DFT results

Within GFN1-xTB (tight binding), a neutral selenium-site vacancy (V(Se)) (site 2 of 8) in ordered Ta₀.₅Nb₀.₅WSe₄ [P3m1] (simulation box of 36 atoms) is found to have a density of states within about 0.4 eV of the Fermi level of 0.565 states/eV per atom.
cubic BaFeO3 [Pm-3m] was studied in AM05, where its density of states within about 0.4 eV of the Fermi level equals 0.248 states/eV per atom and its largest spin moment on one atom equals 2.936 μB.